{"compound": "initially clean Ge(100)-p(2×2) with buckled dimers after adsorption of 0.8 HBr molecules per nm²", "system": "cell area 1.28 nm²", "method": "r²SCAN+rVV10", "remark": "from a provisional projection", "average ICOHP of the H-Ge bonds for added H coordinated to 1 Ge [eV]": -6.05, "avg. H-Ge bond order from ICOBI, added H on 1 Ge": 0.93}